Crystal & Symmetry & System & Functional & Remark & Result \\
\hline
InGaTe5 & I-4 & (100) surface, 15.9 Å film & HSE06@PBE & - & calculated smallest valence-to-conduction band gap at the same k-point 1.654 eV \\
FePS3 & - & neutral v_Fe in a sheet, cell size N_atoms = 30 & PBEsol & - & total magnetization of the cell 2 Bohr magnetons; largest on-site spin moment 0.438 Bohr magnetons \\
cubic PdAl2 & Fm-3m, no. 225 & neutral N_i, 48-atom simulation cell, Al-rich chemical potentials & PBEsol & doubtful & defect formation energy 0.64 eV \\
PtTe2 & - & (10-10)-oriented film, around 10 Å in thickness & PBEsol & - & calculated energy band gap 0.00 eV \\
Al2O3 & - & (0001)-oriented film, around 9 Å in thickness & PBEsol & - & electron affinity (EA) 1.82 eV \\
trigonal Pt3S2Se4 & P3m1, no. 156 & - & r²SCAN & - & electronic density of states near the Fermi level (within about 0.4 eV) 0.136 states/eV per atom \\
trigonal Si3CGe2 & P3m1, no. 156 & neutral Ge_Si (next to 1 C), cell size N_atoms = 24 & GFN1-xTB (tight binding) & - & electronic density of states near the Fermi level (within about 0.4 eV) 0.110 states/eV per atom \\
orthorhombic TaIrSi2 & Pmn2_1, no. 31 & - & revPBE & doubtful: it includes the strain energy of another functional's geometry & ΔH_f -0.37 eV atom⁻¹ \\
Sc3InN4 & P4/mmm & Zn substituting for In, 1 in 4 & r2SCAN+D3(BJ)-ATM & doubtful & total magnetization of the cell 0.443 Bohr magnetons; largest on-site spin moment 0.071 Bohr magnetons \\
Y2PBrCl2 & Pmmm & - & PBE & doubtful & electronic density of states near the Fermi level (within about 0.4 eV) 0.227 states/eV per atom \\
tetragonal CoCu2(001) slab & I4/mmm, no. 139 & 22.0 Å slab & PBE & doubtful: it includes the strain energy of another functional's geometry & specific surface energy 1.47 J/m2 \\
orthorhombic SiO2 & Pna2_1, no. 33 & neutral v_O (site 1 of 2), 24-atom simulation cell, Si-rich chemical potentials & PBE & - & defect formation energy 0.81 eV \\